According to GGA-PBE, PdNi7Si8 (space group Pm) has a DOS within ~0.4 eV of EF of 0.301 states/eV per atom.
At the SCAN level, CoNi3Si8 (space group R-3m, rhombohedral) shows a DOS within ~0.4 eV of EF of 0.185 states/eV per atom.
At the GGA-PBEsol level, ordered W0.25Mo0.75N (space group P3m1, trigonal) (P3m1 order with 12% unlike pairs) shows a DOS within ~0.4 eV of EF of 0.384 states/eV per atom.
According to GGA-PBE, La2RuAl8 (space group P4/mmm, tetragonal) has a DOS within ~0.4 eV of EF of 0.376 states/eV per atom.
At the PBE+D3(BJ) level, TaWMo2Se8 (space group P3m1, trigonal) (+1% biaxial strain in the (0001) plane) shows a DOS within ~0.4 eV of EF of 0.197 states/eV per atom, an energy relative to the unstrained structure of 2.596 meV per atom and a mean in-plane stress σ∥ (positive = tensile) of 2.129 GPa.
At the TPSS level, Hf2VN3 (space group P2/m, monoclinic) shows a DOS within ~0.4 eV of EF of 0.352 states/eV per atom, a degree of spin polarisation around EF of 14.03 % and a maximum spin magnetic moment on a single atom of 1.514 μB.
According to GGA-PBEsol, Hf5Ga3 (space group P63/mcm) (+2.4% biaxial strain in the (0001) plane, other dimensions held) has a DOS within ~0.4 eV of EF of 0.752 states/eV per atom, an energy relative to the unstrained structure of 21.28 meV per atom and a mean in-plane stress σ∥ (positive = tensile) of 7.268 GPa.
According to r²SCAN, Ag2CuIn (space group P3m1) (at 4 GPa) has a DOS within ~0.4 eV of EF of 0.282 states/eV per atom.
According to GGA-PBE, AuO2 (space group Fd-3m, cubic) (remark: doubtful) has a DOS within ~0.4 eV of EF of 0.906 states/eV per atom.
At the GGA-PBE level, Co3Ni2Si10 (space group I4/mmm, tetragonal) shows a DOS within ~0.4 eV of EF of 0.222 states/eV per atom.
At the GGA-PBEsol level, Pt7Si4 (space group Imm2, orthorhombic) shows a DOS within ~0.4 eV of EF of 0.325 states/eV per atom.
According to GGA-PBE, CoNi3B2 (space group C2, monoclinic) (-2.4% biaxial strain in the (100) plane) has a DOS within ~0.4 eV of EF of 0.806 states/eV per atom, a maximum spin magnetic moment on a single atom of 0.011 μB, an energy relative to the unstrained structure of 12.97 meV per atom, a mean in-plane stress σ∥ (positive = tensile) of -10.18 GPa and a degree of spin polarisation around EF of -5.67 %.
At the GGA-PBEsol level, LiCo6P4 (space group P-6m2) (+4.5% biaxial strain in the (10-10) plane) shows a DOS within ~0.4 eV of EF of 0.669 states/eV per atom.
At the r²SCAN level, TiTa2NbSi8 (space group Pmm2, orthorhombic) shows a DOS within ~0.4 eV of EF of 0.383 states/eV per atom.
At the GGA-PBE level, ordered TiS0.2SeTe0.8 (space group P3m1, trigonal) (remark: doubtful: the average over energy may be far from the value at the Fermi level itself, and can even change the other way) shows a DOS within ~0.4 eV of EF of 0.425 states/eV per atom.
At the GGA-PBE level, PdAu4Cu3Sn4 (space group C2/m, monoclinic) shows a DOS within ~0.4 eV of EF of 0.350 states/eV per atom.
According to GGA-PBEsol, Fe3Ga3N4Cl4 (space group Imm2, orthorhombic) (+2.4% biaxial strain in the (001) plane, other dimensions held) has a DOS within ~0.4 eV of EF of 0.445 states/eV per atom, a degree of spin polarisation around EF of -22.06 %, a maximum spin magnetic moment on a single atom of 3.412 μB, an energy relative to the unstrained structure of 10.96 meV per atom and a mean in-plane stress σ∥ (positive = tensile) of 4.966 GPa.
At the LDA level, FeNbO4 (space group Cmmm, orthorhombic) (spins ferromagnetic) shows a DOS within ~0.4 eV of EF of 0.495 states/eV per atom, a degree of spin polarisation around EF of -19.84 % and a maximum spin magnetic moment on a single atom of 3.710 μB.
According to GGA-PBEsol, K3W4N12 (space group Im-3m) (at 8 GPa) has a DOS within ~0.4 eV of EF of 0.703 states/eV per atom.
According to GGA-PBEsol, ordered PtPdGe0.5Si0.5 (space group Cm, monoclinic) (+1.2% uniaxial strain along [010]) has a DOS within ~0.4 eV of EF of 0.335 states/eV per atom, an energy relative to the unstrained structure of 0.856 meV per atom and a stress along the uniaxial loading direction (positive for tension) of 1.230 GPa.
At the GGA-PBE level, WHfSi2O8 (space group Pm, monoclinic) (remark: doubtful) shows a DOS within ~0.4 eV of EF of 0.250 states/eV per atom.
According to revPBE, WS3 (space group P6/mmm, hexagonal) has a DOS within ~0.4 eV of EF of 0.521 states/eV per atom.
At the PBE+rVV10L level, MnTe2 (space group Fd-3m) shows a DOS within ~0.4 eV of EF of 0.534 states/eV per atom, a degree of spin polarisation around EF of 6.49 % and a maximum spin magnetic moment on a single atom of 3.143 μB. In experiments on MnTe2 (pyrite, Pa-3), the ordered moment is 5 μB (for Mn).
According to LDA, WCo (space group Pm-3m, cubic) has a DOS within ~0.4 eV of EF of 1.589 states/eV per atom and a maximum spin magnetic moment on a single atom of 0.685 μB.
According to LDA, CuMnSeTe (space group Fmm2, orthorhombic) (remark: not the ground state; doubtful) has a DOS within ~0.4 eV of EF of 0.729 states/eV per atom.
According to SCAN, MoReS3Se (space group P-6m2, hexagonal) has a DOS within ~0.4 eV of EF of 0.359 states/eV per atom.
At the PW91 level, MnFePtNi5 (space group Imma, orthorhombic) shows a DOS within ~0.4 eV of EF of 0.805 states/eV per atom, a degree of spin polarisation around EF of -20.28 % and a maximum spin magnetic moment on a single atom of 3.283 μB.
At the GFN1-xTB (tight binding) level, Ti3O5 (space group C2/m) (+1% biaxial strain in the (100) plane) shows a DOS within ~0.4 eV of EF of 0.883 states/eV per atom, an energy relative to the unstrained structure of 1.797 meV per atom and a mean in-plane stress σ∥ (positive = tensile) of 2.086 GPa.
At the GGA-PBE level, γ′-Fe4C (space group Pm-3m, cubic) (no spin) shows a DOS within ~0.4 eV of EF of 2.063 states/eV per atom and an energy difference E − E(FM start) of 313.2 meV per Fe atom.
At the r2SCAN+D4 level, Ga3Te4 (space group Fd-3m) shows a DOS within ~0.4 eV of EF of 0.282 states/eV per atom.
According to GGA-PBEsol, TiTaMoAl9 (space group Fmm2, orthorhombic) has a DOS within ~0.4 eV of EF of 0.267 states/eV per atom.
At the GGA-PBE level, Co4NiSi10 (space group C2/m) (+1.6% uniaxial strain along [001]) shows a DOS within ~0.4 eV of EF of 0.292 states/eV per atom, an energy relative to the unstrained structure of 1.365 meV per atom and a stress along the uniaxial loading direction (positive for tension) of 2.113 GPa.